{"formula": "reaction SiHI2* → SiI2* + H* on Si-terminated ZrSi2(021) (axes c < a < b)", "xc": "rev-vdW-DF2", "transition-state Si–H bond length for the bond being broken [angstrom]": 2.23, "absolute value of the transition-state imaginary frequency, frozen slab [cm⁻¹]": 22, "total net Bader charge of the adsorbed species in the TS geometry [e]": -0.79, "ZPE(TS) − ZPE(reactant state) [eV]": -0.07}